First-principles data

| compound | space group | functional | remark | result |
|---|---|---|---|---|
| Cu2InAlSeS3 | P1 | r2SCAN+D3(BJ)-ATM | - | orientationally averaged effective hole mass (harmonic average) 0.549 m_e; mixing energy relative to Cu₂InAlS₄ and Cu₂InAlSe₄ in the I4̄ structure 3.556 meV per atom |
| Be₂PbZnTe₄ | P3m1 | PBEsol+U | doubtful: the gap is so narrow that the bands may be inverted | orientationally averaged effective hole mass (harmonic average) 0.401 m_e |
| CsNa₂SbSe₄ | I4̄2m | r2SCAN meta-GGA | - | orientationally averaged effective hole mass (harmonic average) 1.688 m_e |
| K₂MoOF₅ | I4mm | optB88-vdW | doubtful | orientationally averaged effective hole mass (harmonic average) 6.830 m_e |
| Mg₄GeSiO₈ | P3m1 | DFT (PBEsol) | - | orientationally averaged effective hole mass (harmonic average) 3.537 m_e; Hill-averaged shear modulus GH 64.47 GPa; VRH-averaged elastic modulus E 163.0 GPa; elastic constant C11 170.8 GPa; elastic constant C12 75.33 GPa |
| CsK₂Tl₃I₆ | Cm | DFT-LDA | - | orientationally averaged effective hole mass (harmonic average) 1.406 m_e; mixing energy relative to KTlI₂ and CsTlI₂ in the R3m structure 3.328 meV per atom |
| InGaAlP3 | P3m1 | DFT (PBEsol) | - | orientationally averaged effective hole mass (harmonic average) 0.237 m_e; Hill-averaged shear modulus GH 41.94 GPa; VRH-averaged elastic modulus E 106.7 GPa; elastic constant C11 139.4 GPa; elastic constant C12 48.31 GPa |
| B₂NP | P4̄m2 | r2SCAN+D3(BJ) | - | orientationally averaged effective hole mass (harmonic average) 0.305 m_e |
| Ag₂H₆As₂IBr | Pm | r2SCAN+D4 | doubtful | orientationally averaged effective hole mass (harmonic average) 1.188 m_e |
| HgSbO₂F | P2₁/m | DFT-LDA | - | orientationally averaged effective hole mass (harmonic average) 1.113 m_e |
| ZnCdSi₂P₃As | P1 | DFT (PBEsol) | - | orientationally averaged effective hole mass (harmonic average) 0.271 m_e; Hill-averaged shear modulus GH 44.42 GPa; VRH-averaged elastic modulus E 113.0 GPa; highest Gamma-point phonon wavenumber of the calculated cell 477.4 cm-1; mixing energy relative to Zn₂Si₂P₃As and Cd₂Si₂P₃As in the C2 structure 10.34 meV per atom; Voigt-Reuss-Hill Poisson ratio ν_VRH 0.272 |
| C₂SbO₃ | C2/m | rVV10 | doubtful: it relaxed to a cell whose proportions differ from the given one's by over 8% | orientationally averaged effective hole mass (harmonic average) 0.652 m_e; Hill-averaged shear modulus GH 21.10 GPa; VRH-averaged elastic modulus E 54.26 GPa; highest Gamma-point phonon wavenumber of the calculated cell 1737 cm-1; Voigt-Reuss-Hill Poisson ratio ν_VRH 0.286 |